{"compound": "CdFeF₆", "space_group": "C2", "method": "r²SCAN+U", "magnetization M [μ_B/atom]": 0.5}
{"compound": "Tl2TaF7", "space_group": "P-4m2", "method": "r2SCAN", "mass density [g/cc]": 6.61, "decomposition energy (negative if stable) [meV/atom]": 7, "cohesive energy of the solid [eV atom⁻¹]": 4.79}
{"compound": "YPd₂Pt", "space_group": "P4/mmm", "method": "r2SCAN", "mean atomic volume [Å³ per atom]": 17}
{"compound": "BaSr₃S₄", "space_group": "Pm3̄m", "method": "r²SCANh", "calculated E_g [eV]": 3.3}
{"compound": "LaIr", "space_group": "Fm-3m", "method": "PBE", "mass density [g/cc]": 10.59, "decomposition energy (negative if stable) [meV/atom]": 236, "cohesive energy of the solid [eV atom⁻¹]": 6.23, "electronic DOS g(E_F) [per eV per atom]": 0.12}
{"compound": "CsHgBrCl₂", "space_group": "P4/mbm", "method": "r²SCAN+rVV10", "ΔE_f [eV atom⁻¹]": -1.4}
{"compound": "In₂TiBr₆", "space_group": "I4/m", "method": "r2SCAN", "r2SCAN electronic dielectric constant": 6.18}
{"compound": "NH₄PBr₄", "space_group": "P2₁", "method": "r²SCAN+D4", "ΔE_f [eV atom⁻¹]": -0.5}
{"compound": "LiB₂O₂N", "space_group": "Cc", "method": "r2SCAN", "magnetization M [μ_B/atom]": 0.0}
{"compound": "FeSe", "space_group": "I4̄m2", "method": "r²SCAN+rVV10", "ΔE_f [eV atom⁻¹]": -0.3, "expt.": "FeSe (P4/nmm): formation enthalpy -75.3 kJ/mol (298 K)"}
{"compound": "Fe₂Co₂N", "space_group": "P4/mmm", "method": "r2SCAN", "site magnetic moment (max.) [μ_B]": 2.60, "saturation magnetization [T]": 1.95, "spin polarization ratio at the Fermi energy (absolute value) [%]": 66, "magnetic energy difference ΔE = E_other − E_FM (lowest-energy other order) [meV per magnetic atom]": 103}
{"compound": "CdSeS", "space_group": "P2₁3", "method": "r2SCAN", "bulk modulus B_0 [GPa]": 61}